First-principles data

* SbTe [I4/mmm]: DFT (PBEsol) crystallographic density D_x 6.782 g/cm3, average nearest-neighbor distance 3.018 Å, cell parameter a 6.236 Å, unit cell dimension c 6.279 Å, average first-shell bond length around the Sb site 2.916 Å
* Ge2SeTe [R-3m]: r2SCAN meta-GGA crystallographic density D_x 6.003 g/cm3, average nearest-neighbor distance 2.884 Å, cell parameter a 4.102 Å, unit cell dimension c 40.06 Å, average Ge-site bond length (6 nearest neighbors) 2.899 Å
* Zr3Ti3Zn2Si [P-62m]: r2SCAN meta-GGA crystallographic density D_x 5.860 g/cm3, average nearest-neighbor distance 2.712 Å, cell parameter a 7.334 Å, unit cell dimension c 3.504 Å, average Zn-site bond length (9 nearest neighbors) 2.825 Å
* Zn3S2Te [P3m1]: r2SCAN meta-GGA crystallographic density D_x 4.787 g/cm3, average nearest-neighbor distance 2.378 Å, cell parameter a 3.987 Å, unit cell dimension c 9.773 Å, average Zn-site bond length (4 nearest neighbors) 2.447 Å
* ZrTi2NbN4 [R3m]: r2SCAN meta-GGA crystallographic density D_x 6.683 g/cm3, average nearest-neighbor distance 2.167 Å, cell parameter a 3.084 Å, unit cell dimension c 30.39 Å, average Nb-site bond length (6 nearest neighbors) 2.213 Å
* Cu4AgAl5 [P4/mmm]: r2SCAN meta-GGA crystallographic density D_x 6.006 g/cm3, average nearest-neighbor distance 2.603 Å, cell parameter a 2.816 Å, unit cell dimension c 17.33 Å, average Cu-site bond length (8 nearest neighbors) 2.582 Å
* Zn4TeSe3 [Cm]: DFT (PBEsol) crystallographic density D_x 4.640 g/cm3, average nearest-neighbor distance 2.432 Å, cell parameter a 14.45 Å, lattice constant b 4.064 Å, unit cell dimension c 10.29 Å, conventional-cell β 132.2 °
* NaAlP2Se4S2 [P1]: HSE06+D3 crystallographic density D_x 3.473 g/cm3, average nearest-neighbor distance 2.224 Å, cell parameter a 6.267 Å, lattice constant b 6.303 Å, unit cell dimension c 7.137 Å, ⟨d_NN⟩ for Se 2.195 Å
* Li2CdSiSeTe3 [Cm]: r2SCAN meta-GGA crystallographic density D_x 4.445 g/cm3, average nearest-neighbor distance 2.493 Å, cell parameter a 8.551 Å, lattice constant b 8.721 Å, unit cell dimension c 7.444 Å, conventional-cell β 124.0 °
* RbNaCdS2 [I-4m2]: HSE06 hybrid DFT crystallographic density D_x 3.480 g/cm3, average nearest-neighbor distance 2.859 Å, cell parameter a 4.394 Å, unit cell dimension c 14.09 Å, average Na-site bond length (4 nearest neighbors) 2.643 Å
* CaZrP2O8 [C2/m]: r2SCAN meta-GGA crystallographic density D_x 3.377 g/cm3, average nearest-neighbor distance 1.639 Å, cell parameter a 8.201 Å, lattice constant b 5.353 Å, unit cell dimension c 7.197 Å, conventional-cell β 90.28 °
* NiAuBi2 [P-3m1]: r2SCAN meta-GGA crystallographic density D_x 12.45 g/cm3, average nearest-neighbor distance 2.748 Å, cell parameter a 4.361 Å, unit cell dimension c 5.456 Å, average Bi-site bond length (6 nearest neighbors) 2.870 Å